InAl3P3As in Pm / DFT-HSE06 / formation enthalpy -0.6 eV per atom
Ti2Cu in Fmmm / r²SCAN+SOC / volume 15 A^3/atom
K5AgO2Te in P4/mmm / DFT-HSE06 / formation enthalpy -1.0 eV per atom
SnPS3 in R-3 / GW (G₀W₀@PBE) / theoretical direct band gap 2.513 eV
ordered NbSe1.5Te0.5 in P-6m2 / r²SCAN+D3(BJ) / elastic modulus C33 43.30 GPa / elastic modulus C44 7.43 GPa / ν (Hill average) 0.311
LiNbRhIn in F-43m / PET-MAD-S 1.6+D3(BJ) (machine-learned potential) / compression modulus 147 GPa
Cu2CdGeSe3Te in Cm, ε_[010] = +0.5%, uniaxial / GW (G₀W₀@r²SCAN) / theoretical direct band gap 0.279 eV
Rb2VCl3F in Immm / DFT-HSE06 (remark: not the ground state) / net magnetic moment μ 0.4 μB per atom
Ga2Al2P3Sb in C2, at 6 GPa / DFT (LDA) (remark: without LO-TO splitting) / ω_max(Γ) 483 cm^-1
Cd3ZnSTe3 in P3m1 / r²SCAN+SOC / hole effective mass (harmonic mean over directions) 0.198 m_e
lanthanum scandate in P-6m2 / TASK / hole effective mass (harmonic mean over directions) 1.595 m_e
ordered Ga0.25Al0.75N in P3m1, [0001] axis strained by +1.5%, remaining dimensions unchanged / DFT-r2SCAN / E_strain 2.827 meV per atom / uniaxial stress σ (positive in tension) 5.871 GPa